r2SCAN run on RhCu₂(0001) surface (P3̄m1), 12.5 Å film finished: average nearest-neighbor distance = 2.566 Å, slab thickness between the outermost nuclei = 10.51 Å, separation of the closest pair of atoms = 2.500 Å
r2SCAN run on NiAsS (Pca21), (010) surface, 5.6 Å film finished: average nearest-neighbor distance = 2.305 Å, slab thickness between the outermost nuclei = 4.063 Å, separation of the closest pair of atoms = 2.303 Å
r2SCAN run on Y₅CuGa₄(101) surface (P4/mmm), 10.2 Å film finished: average nearest-neighbor distance = 2.941 Å, slab thickness between the outermost nuclei = 9.697 Å, separation of the closest pair of atoms = 2.768 Å
r2SCAN run on V₃Al(010) surface (Cmmm), 6.4 Å film finished: average nearest-neighbor distance = 2.539 Å, slab thickness between the outermost nuclei = 4.507 Å, separation of the closest pair of atoms = 2.463 Å